Computed values

crystal; symmetry; system; functional; remark; result; expt.
tetragonal germanium ditelluride; P4_12_12; -; DFT (PBEsol); -; calculated band gap 0.0 eV; GeTe2 (phase not stated): optical gap 0.84 eV (film, annealed at 60 °C, partly crystallised, Tauc plot)
tetragonal Mg4Sc5Al; P4/mmm; neutral Sc-on-Al antisite, 40-atom cell, from the pure elements; mBEEF; doubtful: it includes the strain energy of another functional's geometry; formation energy 1.5 eV; -